## gaseous GaCl(OSiMe3), name: chloro(trimethylsiloxo)gallium
ωB97M-V//ωB97X-D3(BJ) results
remark: not checked against measurements
adiabatic ionization energy (the cation is rearranged): 5.98 eV

## gaseous CCl2Br, name: bromodichloromethyl radical
B2GP-PLYP-D3(BJ)//ωB97X-D3(BJ) results
adiabatic ionization energy: 7.91 eV

## gaseous RuCp2, name: bis(cyclopentadienyl)ruthenium
PBE0-D3(BJ)//ωB97X-D3(BJ) results
remark: not checked against measurements
adiabatic ionization energy: 7.13 eV

## gaseous Ge(O)H2, name: dihydridooxogermanium
CCSD(T)//ωB97X-D3(BJ) results
remark: not checked against measurements; the ion is at best metastable
adiabatic ionization energy: 9.99 eV

## gaseous BCl2(NEtMe), name: dichloro(ethylmethylamino)borane
r²SCAN-D4//ωB97X-D3(BJ) results
remark: not checked against measurements
adiabatic ionization energy: 8.70 eV

## gaseous CoCl2(PH3), name: dichloro(phosphine)cobalt
CCSD(T)//ωB97X-D3(BJ) results
remark: not checked against measurements; a ground state's spin is unsure
adiabatic ionization energy: 9.14 eV

## gaseous Co(OMe), name: methoxocobalt
PBE0-D3(BJ)//ωB97X-D3(BJ) results
remark: not checked against measurements; a ground state's spin is unsure
adiabatic ionization energy: 7.55 eV
vertical electron affinity: 1.11 eV
adiabatic electron affinity: 1.21 eV

## gaseous CuCl2, name: copper dichloride
PBE0-D3(BJ)//ωB97X-D3(BJ) results
remark: not checked against measurements
adiabatic ionization energy (the cation is rearranged): 10.71 eV

## gaseous IrOF4, name: tetrafluorooxoiridium
CCSD(T)//ωB97X-D3(BJ) results
remark: not checked against measurements
adiabatic ionization energy: 11.36 eV
vertical electron affinity: 3.81 eV
adiabatic electron affinity: 4.53 eV
anion vertical detachment energy: 5.11 eV

## gaseous CHF2, name: difluoromethyl radical
B2GP-PLYP-D3(BJ)//ωB97X-D3(BJ) results
adiabatic ionization energy: 8.71 eV
adiabatic electron affinity: 0.60 eV

## gaseous Ru(iPrCp)2, name: bis(isopropylcyclopentadienyl)ruthenium
r²SCAN-D4//ωB97X-D3(BJ) results
remark: not checked against measurements
adiabatic ionization energy: 6.82 eV

## gaseous NbF4(NHMe), name: tetrafluoro(methylamido)niobium
PBE0-D3(BJ)//ωB97X-D3(BJ) results
remark: not checked against measurements; the ion is at best metastable
adiabatic ionization energy: 9.16 eV

## gaseous GaHI2, name: hydridodiiodogallium
PBE0-D3(BJ)//ωB97X-D3(BJ) results
remark: not checked against measurements
adiabatic ionization energy: 9.13 eV
adiabatic electron affinity: 1.61 eV

## gaseous CH2CN, name: cyanomethyl radical
PBE0-D3(BJ)//ωB97X-D3(BJ) results
adiabatic ionization energy: 10.39 eV

## gaseous SnH2(SH), name: dihydrido(sulfanyl)tin
ωB97M-V//ωB97X-D3(BJ) results
remark: not checked against measurements
adiabatic ionization energy: 7.27 eV

## gaseous CoOCl2, name: dichlorooxocobalt
B2GP-PLYP-D3(BJ)//ωB97X-D3(BJ) results
remark: not checked against measurements
adiabatic ionization energy (the cation is rearranged): 9.79 eV
vertical electron affinity: 4.52 eV
anion vertical detachment energy: 5.64 eV

## gaseous ZrFCl2, name: dichlorofluorozirconium
B2GP-PLYP-D3(BJ)//ωB97X-D3(BJ) results
remark: not checked against measurements
adiabatic ionization energy: 7.89 eV
vertical electron affinity: 1.19 eV

## gaseous CF2ClCF2Cl, name: 1,2-dichlorotetrafluoroethane
B2GP-PLYP-D3(BJ)//ωB97X-D3(BJ) results
remark: not checked against measurements; DFT may falsely share the charge between the ion's pieces
adiabatic ionization energy (the cation is much stretched): 11.48 eV

## gaseous AgF2, name: silver difluoride
ωB97M-V//ωB97X-D3(BJ) results
remark: not checked against measurements; a ground state's spin is unsure
adiabatic ionization energy: 12.25 eV

## gaseous RuH, name: ruthenium monohydride
PBE0-D3(BJ)//ωB97X-D3(BJ) results
remark: not checked against measurements; a ground state's spin is unsure
adiabatic ionization energy: 8.27 eV

## gaseous AlCl3(AsH3), name: (arsine)trichloroaluminium
CCSD(T)//ωB97X-D3(BJ) results
remark: not checked against measurements; DFT may falsely share the charge between the ion's pieces
adiabatic ionization energy (the cation is in loosely held pieces): 9.82 eV

## gaseous Mo(CO)2(N2), name: dicarbonyl(dinitrogen)molybdenum
PBE0-D3(BJ)//ωB97X-D3(BJ) results
remark: not checked against measurements; a ground state's spin is unsure
adiabatic ionization energy: 7.58 eV

## gaseous N2H, name: diazenyl radical
CCSD(T)//ωB97X-D3(BJ) results
remark: the neutral has a lower form
adiabatic ionization energy: 8.18 eV

## gaseous OMCTS, name: octamethylcyclotetrasiloxane
r²SCAN-D4//ωB97X-D3(BJ) results
adiabatic ionization energy: 8.66 eV